DFT results

| Formula | Space group | System | Functional | Lowest ω_opt(Γ) (< 0 if imaginary) [1/cm] |
|---|---|---|---|---|
| Sr6CuN | C2/m | on the lattice of Sr6AuN | r²SCAN | 50.69 |